First-principles data

monoclinic AsTe (C2) by r2SCAN+rVV10 → effective mass of conduction electrons along a direction inclined 19° to the reciprocal lattice vector a* 0.28 m₀, effective mass of electrons at an angle of 19° to the crystallographic c axis 0.50 m₀, effective mass of electrons along the crystallographic b axis 0.71 m₀